Simulation summary

crystal, space group, theory, highest magnetic moment on any atom [Bohr magnetons], magnetization [T], min(E_non-FM) − EFM [meV per magnetic atom]
As2Mn2NaTl, "P4/nmm, No. 129", DFT-r2SCAN, 3.92, 0.00, -410
Cr2F6Li, "C2/c, No. 15", DFT-r2SCAN, 3.14, 0.82, 4.7
CuCrSnS4, Imma, DFT-PBE, 2.60, 0.00, -37
CaMo2O4, "Fd-3m, No. 227", r2SCAN+U, 1.77, 0.00, -81.3